Simulation summary

Formula & Symmetry & Case & Theory & Result \\
\hline
Ti2MoPd & P4/mmm & - & r2SCAN & V/N 16 A^3/atom \\
CrNbO5 & P4/n & - & r2SCAN+U+rVV10 & K0 49 GPa \\
Mg(SCN)2 & C2/m & - & r2SCAN & K0 16 GPa \\
Hf2RuAl3 & P6_3/mmc & (11-20) surface & r2SCAN & E_vac − EF 4.1 eV \\
ordered MgSe0.2S0.8 & I4/mmm & - & HSE06 & 300 K lattice thermal conductivity (LTC) along a from the Peierls–Boltzmann equation using HSE06 7.88 W/(m·K); lattice contribution to the thermal conductivity along b at 300 K (Boltzmann transport, HSE06 hybrid functional) 7.88 W/(m·K); HSE06 κph(300 K) along the crystallographic c axis from the Peierls–Boltzmann equation 5.34 W/(m·K); HSE06 BTE mean free path Λ50 at 50% thermal conductivity accumulation at 300 K 31.6 nm; average lattice thermal conductivity without isotope scattering at 300 K from the Boltzmann transport equation using HSE06 7.17 W/(m·K); relative weight of the four-phonon channel in the scattering of phonons that carry heat, from HSE06-based Boltzmann transport at 300 K 14.0 % \\
MnP-type PtGe & Pnma & wavelength: 1064, thickness: 10 & r2SCAN, from the optical spectrum & plasma frequency ωp of the free electrons 4.56 eV \\
NbBr2Cl2 & Immm & - & TASK & calculated direct–fundamental bandgap difference (TASK) 0.01 eV \\
Sc4As3S & Cmmm & - & r2SCAN & r2SCAN square-wire resistivity ρ (w = 8 nm, T = 300 K, any SOC correction included) 32.0 μΩ-cm; electron Drude lifetime τD at T = 300 K from r2SCAN, with spin–orbit correction if any 19.3 fs; phonon-limited resistivity at 77 K from the Ziman formula (r2SCAN, including any spin-orbit correction) 1.59 μΩ-cm; ħω_p (r2SCAN, incl. any SOC correction) 3.90 eV; d ln ρe-ph/dT at T = 300 K (r2SCAN, SOC-corrected where applicable) 0.391 % per K; resistivity anisotropy ρ_max/ρ_min 1.05 \\
Ta3B2 & P4/mbm & (310) surface & r2SCAN & E_vac − EF 4.3 eV \\
TaNb4C4 & C2/m & - & r2SCAN & mass per unit volume 9.01 g/cm^3; signed distance to the hull of all other phases (positive above) 19 meV per atom; cohesion energy 7.81 eV atom⁻¹; N(EF) 0.29 per eV per atom \\
Ti3C2N & Immm & - & r2SCAN & intrinsic London penetration depth from r²SCAN, with any correction for spin-orbit coupling 43 nm; r2SCAN superconducting coherence length in the clean limit, including any spin-orbit correction 1263 nm; product λ⟨ω²⟩ of EPC constant and mean square phonon frequency in r2SCAN, with any SOC correction 1124 meV²; logarithmic average phonon frequency ω_log in r2SCAN, including any spin-orbit correction 45.8 meV; Bc(0 K) 5 mT \\
Y2Ir3Si & R-3m & - & phonons alone in r2SCAN, at 300 K & r2SCAN electron mean free path at 300 K 4.1 nm \\